Calculated properties

Sn2PbSi (space group P-6m2); PBEsol+D3(BJ); N(E) within ~0.2 eV of E_F 0.211 states/eV per atom
rubidium hexabromotellurate (Rb2TeBr6) (space group I4/m); r2SCAN; cell length a 7.612 Å; unit cell dimension c 11.12 Å; calculated density 4.009 g cm⁻³; average nearest-neighbour interatomic distance 2.919 Å; mean nearest-neighbor distance d_NN(Br) 2.720 Å
BaSrPt2O6 (space group Amm2); r2SCAN; reciprocal of the direction-averaged inverse hole effective mass 1.868 m_0
SnB2ZrS3O3 (space group P1), at the lattice parameters of PbB2ZrS3O3; PBE0-1/3; calculated E_g (direct) 4.230 eV